DFT results

Q: What does r²SCAN give for orthorhombic Hf2NiSi3 (Fmmm, #69)?
A: The plasma frequency is 2.55 eV, the √⟨v_F²⟩ is 4.75 ×10⁵ m/s, the interconnect figure of merit ρλ is 37.3 ×10⁻¹⁶ Ω m², the lowest plasma frequency ω_p is 2.23 eV, the ħω_p (max) is 2.69 eV and the electrical resistivity times electron mean free path (ρ·λ) for transport along the best axis is 32.2 ×10⁻¹⁶ Ω m².

Q: What does r²SCAN give for rhombohedral BaPdCuAl (R3m, #160)?
A: The plasma frequency is 5.17 eV, the √⟨v_F²⟩ is 6.10 ×10⁵ m/s, the interconnect figure of merit ρλ is 13.0 ×10⁻¹⁶ Ω m², the lowest plasma frequency ω_p is 2.28 eV, the ħω_p (max) is 6.13 eV and the electrical resistivity times electron mean free path (ρ·λ) for transport along the best axis is 9.72 ×10⁻¹⁶ Ω m².

Task: estimate the r²SCAN result for CrMn2C (P21/m).
Answer: plasma frequency 1.42 eV, √⟨v_F²⟩ 1.65 ×10⁵ m/s, interconnect figure of merit ρλ 43.6 ×10⁻¹⁶ Ω m², lowest plasma frequency ω_p 1.28 eV, ħω_p (max) 1.65 eV and electrical resistivity times electron mean free path (ρ·λ) for transport along the best axis 32.9 ×10⁻¹⁶ Ω m²

Task: estimate the r2SCAN+rVV10 result for Cu2SiTe4 (I-42m).
Answer: plasma frequency 3.30 eV, √⟨v_F²⟩ 4.33 ×10⁵ m/s, interconnect figure of merit ρλ 21.6 ×10⁻¹⁶ Ω m², lowest plasma frequency ω_p 3.11 eV, ħω_p (max) 3.66 eV and electrical resistivity times electron mean free path (ρ·λ) for transport along the best axis 18.0 ×10⁻¹⁶ Ω m²

Task: estimate the r²SCAN result for hexagonal CaNi4B (P6/mmm, #191).
Answer: plasma frequency 3.16 eV, √⟨v_F²⟩ 3.20 ×10⁵ m/s, interconnect figure of merit ρλ 17.2 ×10⁻¹⁶ Ω m², lowest plasma frequency ω_p 3.10 eV, ħω_p (max) 3.27 eV and electrical resistivity times electron mean free path (ρ·λ) for transport along the best axis 17.1 ×10⁻¹⁶ Ω m²

Task: estimate the r²SCAN result for SrCoGe2 (Cmcm).
Answer: plasma frequency 3.09 eV, √⟨v_F²⟩ 3.84 ×10⁵ m/s, interconnect figure of merit ρλ 20.5 ×10⁻¹⁶ Ω m², lowest plasma frequency ω_p 2.08 eV, ħω_p (max) 4.47 eV and electrical resistivity times electron mean free path (ρ·λ) for transport along the best axis 10.1 ×10⁻¹⁶ Ω m²

Task: estimate the r²SCAN result for tetragonal La2YSi2 (P4/mbm, #127).
Answer: plasma frequency 1.96 eV, √⟨v_F²⟩ 2.55 ×10⁵ m/s, interconnect figure of merit ρλ 35.5 ×10⁻¹⁶ Ω m², lowest plasma frequency ω_p 1.89 eV, ħω_p (max) 2.00 eV and electrical resistivity times electron mean free path (ρ·λ) for transport along the best axis 33.8 ×10⁻¹⁶ Ω m²

Task: estimate the r²SCAN result for orthorhombic CePt4P2 (Pnma, #62).
Answer: plasma frequency 2.69 eV, √⟨v_F²⟩ 3.17 ×10⁵ m/s, interconnect figure of merit ρλ 24.3 ×10⁻¹⁶ Ω m², lowest plasma frequency ω_p 1.23 eV, ħω_p (max) 3.60 eV and electrical resistivity times electron mean free path (ρ·λ) for transport along the best axis 13.6 ×10⁻¹⁶ Ω m²

Q: What does r2SCAN+rVV10 give for SrRhBi2 (Cmcm)?
A: The plasma frequency is 3.07 eV, the √⟨v_F²⟩ is 5.08 ×10⁵ m/s, the interconnect figure of merit ρλ is 28.8 ×10⁻¹⁶ Ω m², the lowest plasma frequency ω_p is 2.16 eV, the ħω_p (max) is 4.03 eV and the electrical resistivity times electron mean free path (ρ·λ) for transport along the best axis is 18.7 ×10⁻¹⁶ Ω m².

Q: What does r²SCAN give for orthorhombic Ti3NbSn2 (Cmmm, #65)?
A: The plasma frequency is 2.81 eV, the √⟨v_F²⟩ is 3.09 ×10⁵ m/s, the interconnect figure of merit ρλ is 20.1 ×10⁻¹⁶ Ω m², the lowest plasma frequency ω_p is 2.59 eV, the ħω_p (max) is 3.05 eV and the electrical resistivity times electron mean free path (ρ·λ) for transport along the best axis is 17.8 ×10⁻¹⁶ Ω m².

Task: estimate the r²SCAN result for cubic LiAuSb (F-43m, #216).
Answer: plasma frequency 6.21 eV, √⟨v_F²⟩ 8.90 ×10⁵ m/s and interconnect figure of merit ρλ 11.7 ×10⁻¹⁶ Ω m²

Task: estimate the r²SCAN result for MoFeNiRh (I-4m2).
Answer: plasma frequency 4.48 eV, √⟨v_F²⟩ 4.14 ×10⁵ m/s, interconnect figure of merit ρλ 11.3 ×10⁻¹⁶ Ω m², lowest plasma frequency ω_p 4.07 eV, ħω_p (max) 4.67 eV and electrical resistivity times electron mean free path (ρ·λ) for transport along the best axis 10.6 ×10⁻¹⁶ Ω m²